Simulation summary

* gaseous Zn(NEt2), name: (diethylamido)zinc: B2GP-PLYP-D3(BJ)//ωB97X-D3(BJ) (remark: not checked against measurements; the ion is at best metastable) ionization energy (adiabatic) 7.10 eV
* SiCH₃* dissociation to CH₃* + Si* at the (111) surface of nickel: rev-vdW-DF2 (remark: not checked against measurements) reaction energy at infinite separation of the adsorbed species 0.62 eV